Calculated properties

crystal; space group; system; theory; remark; E_surf [J/m²]
LiCaPtSn; F-43m, No. 216; (110) facet; DFT-r2SCAN; perhaps lowered by a distortion; 0.7